DFT results

At the r²SCAN level, an In atom (with a share of the trapped electrons; neighbours O at 2.24, 2.25, 2.30 and 2.33 Å; nearest metal In at 3.01 Å; 1.65 Å from the defect) at an O vacancy (charge 0; the missing O was bonded to 3 In and 1 Ga; nearest metals In at 1.7 Å, In at 2.0 Å, Ga at 2.4 Å, In at 2.7 Å and In at 3.6 Å) in non-crystalline In-Ga oxide of metal composition In:Ga = 3:1 (remark: a learned potential made the glass) shows a change in s-orbital occupation in the atomic sphere relative to the same atom in the defect-free structure of 0.18.
According to r²SCAN, an In atom (with a share of the trapped electrons; neighbours O at 2.10, 2.12 and 2.15 Å; nearest metal In at 2.72 Å; 2.02 Å from the defect) at an O vacancy (charge 0; the missing O was bonded to 3 In; nearest metals In at 1.8 Å, In at 2.0 Å, In at 2.5 Å, Zn at 3.4 Å and Ga at 3.5 Å) in a-In–Ga–Zn–O with cation ratio In:Ga:Zn = 2:3:1 (remark: a learned potential made the glass) has a change in s-orbital occupation in the atomic sphere relative to the same atom in the defect-free structure of 0.16.
According to r²SCAN, a Ga atom (with a share of the trapped electrons; neighbours O at 1.86, 1.94, 1.97 and 2.02 Å; nearest metal Ga at 2.60 Å; 1.61 Å from the defect) at an O vacancy (charge 0; the missing O was bonded to 3 Ga; nearest metals Ga at 1.4 Å, Ga at 1.6 Å, Ga at 2.0 Å, Ga at 2.8 Å and Zn at 3.1 Å) in non-crystalline Ga-Zn oxide of metal composition Ga:Zn = 5:1 (remark: a learned potential made the glass) has a change in s-orbital occupation in the atomic sphere relative to the same atom in the defect-free structure of 0.05.
According to r²SCAN, a Ga atom (with a share of the trapped electrons; neighbours O at 1.85, 1.91 and 1.92 Å; nearest metal Ga at 2.37 Å; 1.66 Å from the defect) at an O vacancy holding one H (charge -1; as H on metal; the missing O was bonded to 3 Ga; nearest metals Ga at 1.7 Å, Ga at 1.7 Å, Ga at 1.7 Å, Ga at 3.5 Å and Ga at 3.7 Å) in a-In–Ga–Zn–O with cation ratio In:Ga:Zn = 1:4:1 (remark: a learned potential made the glass; metals trap two of the electrons, and in HSE06 such forms are almost never as stable as charge +1) has a change in s-orbital occupation in the atomic sphere relative to the same atom in the defect-free structure of 0.16.